(Ba,In)Ox-inserted amorphous SiO₂/HfO₂ (inserted cations: 50% Ba, 50% In) by DFT (r2SCAN) (remark: a learned potential made the glass) => threshold shift -0.942 V, added thickness 2.74 Å, energy per cation from its crystalline oxide -0.677 eV
Ag₃PO₄(110)/cubic CdS(110) heterostructure by r2SCAN+rVV10 with HSE06 band edges => valence offset (film less substrate) 0.324 eV, conduction offset (film less substrate) -0.0173 eV